According to PBE+D3(BJ), In2TeSe (#160) has a mean nearest-neighbour (NN) spacing of 2.748 Å, a cell parameter a of 4.174 Å, a c lattice constant of 25.36 Å and a ⟨d⟩ from the In site to its 4 NNs of 2.763 Å.
According to LAK, HfTa2C3 (#164) has a D(E) averaged from about 0.2 eV below to about 0.2 eV above EF of 0.238 states/eV per atom.